{"compound": "fluorite CaF2", "system": "calcium-site lanthanum (La_{Ca})", "method": "r2SCAN meta-GGA", "remark": "this charge state isn't settled", "nearest-neighbour La–F distance, charge state 0 [Å]": 2.43, "La displacement from the ideal lattice site, charge state 0 [Å]": 0.14, "nearest-neighbour La–F distance, charge state -1 [Å]": 2.37, "La displacement from the ideal lattice site, charge state -1 [Å]": 0.21, "nearest-neighbour La–F distance, charge state -2 [Å]": 2.40, "La displacement from the ideal lattice site, charge state -2 [Å]": 0.24}
{"compound": "Pt(111) without adsorbates", "system": "one impact of a neutral 6.8 eV Xe atom, incident at 45° from the normal, on a line that passes 1.84 Å from Pt at the top and 1.91 Å from Pt at the top, slab at 0 K, depths below the host's highest atom, negative above it", "method": "r2SCAN molecular dynamics", "remark": "one trajectory, not a mean", "Ek(projectile) at t = 113 fs [eV]": 4.38, "Ek(projectile) at t = 134.2 fs [eV]": 3.92, "Ek(projectile) at t = 189.1 fs [eV]": 3.91, "Ek(projectile) at t = 242.4 fs [eV]": 4.11, "Ek(projectile) at t = 295.2 fs [eV]": 4.11, "Ek(projectile) at t = 348.2 fs [eV]": 4.06}